Calculated properties

harmonic transition-state theory on rev-vdW-DF2 run on CHCO* → CHC* + O* on Ru(0001) precovered with 11.8 O/nm², surface cell area 1.02 nm² (remark: this method missed its lab check on clean surfaces' barriers) finished: log10 of the backward rate constant in s⁻¹ (300 °C, per site at unit coverages) = -2.2
harmonic transition-state theory on rev-vdW-DF2 run on the reaction SiFCH3* → SiCH3* + F* on Si-terminated tetragonal MoSi2(112) (remark: this method missed its lab check on barriers; the surface itself rearranges; a lower minimum than the products' lies just after the saddle) finished: log10 of the backward rate constant in s⁻¹ (300 °C, per site at unit coverages) = 3.8
harmonic transition-state theory on rev-vdW-DF2 run on reaction Co(acac)3* + H* → Co(acac)2* + Hacac* on Al/Co-terminated CoAl(110), Hacac: acetylacetone (enol), acac: acetylacetonate (remark: this method missed its lab check on barriers; DFT didn't follow the whole path) finished: log10 of the backward rate constant in s⁻¹ (300 °C, per site at unit coverages) = -3.1
harmonic transition-state theory on RPBE//rev-vdW-DF2 run on the reaction Al(CH3)3* → Al(CH3)2* + CH3* on Cu(111) (remark: only an estimate, as no saddle converged) finished: log10 of the backward rate constant in s⁻¹ (300 °C, per site at unit coverages) = 10.9, log10 of the reaction probability per collision from the gas (300 °C) = -8.3
harmonic transition-state theory on r2SCAN+rVV10//rev-vdW-DF2 run on dissociation of adsorbed SiHOCH(CH3)2 into adsorbed CH3CH(CH3)O and SiH on Si-terminated C49 TiSi2(021) (lattice parameters a < c < b) (remark: the same calculation in rev-vdW-DF2 missed its lab check on barriers) finished: log10 of the backward rate constant in s⁻¹ (300 °C, per site at unit coverages) = 3.3
harmonic transition-state theory on r2SCAN+rVV10//rev-vdW-DF2 run on splitting of surface-bound Mo(NH2)I4 into surface-bound Mo(NH)I4 and one hydrogen adatom on the (001) face of beta-Mo2N terminated by molybdenum and nitrogen (remark: the same calculation in rev-vdW-DF2 missed its lab check on barriers; a pose with a barely broken bond is lower; close to its periodic image, so may depend on the cell's size) finished: log10 of the backward rate constant in s⁻¹ (300 °C, per site at unit coverages) = 3.5
harmonic transition-state theory on r2SCAN+rVV10//rev-vdW-DF2 run on reaction TiCpCl3* → Ti(cyclo[CCHCHCHCH])Cl3* + H* on Si-terminated TiSi(210) (axes b < c < a) (remark: the same calculation in rev-vdW-DF2 missed its lab check on barriers; a bond is so stretched that an adsorbate may be little more than its pieces; the barrier may be too low, as DFT didn't follow the whole path) finished: log10 of the backward rate constant in s⁻¹ (300 °C, per site at unit coverages) = 2.0
harmonic transition-state theory on rev-vdW-DF2 run on the reaction SiI3OC(CH3)(CHC(CH3)(O))* → acac* + SiI3* on Si-terminated NiSi2(111), acac: acetylacetonate (remark: this method missed its lab check on barriers; only an estimate, as no saddle converged) finished: log10 of the backward rate constant in s⁻¹ (300 °C, per site at unit coverages) = 3.1, log10 of the reaction probability per collision from the gas (300 °C) = 0.0
harmonic transition-state theory on optB88-vdW//rev-vdW-DF2 run on the reaction SiH2I* → SiH2* + I* on Mo(111) (remark: the same calculation in rev-vdW-DF2 missed its lab check on barriers; no saddle, as the path falls straight to the products; a reactant or product has no intact minimum) finished: log10 of the backward rate constant in s⁻¹ (300 °C, per site at unit coverages) = 0.8
harmonic transition-state theory on optB88-vdW//rev-vdW-DF2 run on adsorbed RuCl4 + adsorbed H → adsorbed RuCl3 + adsorbed HCl on Al-terminated RuAl(100) (remark: the same calculation in rev-vdW-DF2 missed its lab check on barriers; a bond is so stretched that an adsorbate may be little more than its pieces; only an estimate, as no saddle converged) finished: log10 of the backward rate constant in s⁻¹ (300 °C, per site at unit coverages) = 3.4
harmonic transition-state theory on rev-vdW-DF2 run on the reaction SiIOCH3* → SiOCH3* + I* on Si-terminated NbSi2(10-12) (remark: this method missed its lab check on barriers) finished: log10 of the backward rate constant in s⁻¹ (300 °C, per site at unit coverages) = 4.2
harmonic transition-state theory on r2SCAN+rVV10//rev-vdW-DF2 run on reaction Cu(C2H5)* + H* → Cu* + C2H6* on Al-terminated θ-CuAl2(001) (remark: the same calculation in rev-vdW-DF2 missed its lab check on barriers; the surface itself rearranges) finished: log10 of the backward rate constant in s⁻¹ (300 °C, per site at unit coverages) = 3.0
harmonic transition-state theory on RPBE//rev-vdW-DF2 run on dissociation of adsorbed H2 into 2 adsorbed H atoms on Rh(111) (remark: it probably has a faster way to split) finished: log10 of the backward rate constant in s⁻¹ (300 °C, per site at unit coverages) = 9.3, log10 of the reaction probability per collision from the gas (300 °C) = -0.1
harmonic transition-state theory on RPBE//rev-vdW-DF2 run on *SiH2OC(CF3)(CHC(CF3)(O)) dissociation to *hfac + *SiH2 on Ir(211), hfac: hexafluoroacetylacetonate finished: log10 of the backward rate constant in s⁻¹ (300 °C, per site at unit coverages) = -0.7
harmonic transition-state theory on RPBE//rev-vdW-DF2 run on surface decomposition of SiBrCl3* to SiBrCl2* + Cl* on the Si termination of Mo3Si(110) (remark: DFT didn't follow the whole path) finished: log10 of the backward rate constant in s⁻¹ (300 °C, per site at unit coverages) = 0.0, log10 of the reaction probability per collision from the gas (300 °C) = -11.4
harmonic transition-state theory on optB88-vdW//rev-vdW-DF2 run on reaction Co(iPr-amd)2* → Co(iPr-amd)* + iPr-amd* on Co/Si-terminated CoSi(100), iPr-amd: N,N'-diisopropylacetamidinate (remark: the same calculation in rev-vdW-DF2 missed its lab check on barriers; the barrier may be far too high, as the path may not begin at the reactant's lowest pose; only an estimate, as no saddle converged) finished: log10 of the backward rate constant in s⁻¹ (300 °C, per site at unit coverages) = -6.4, log10 of the reaction probability per collision from the gas (300 °C) = 0.0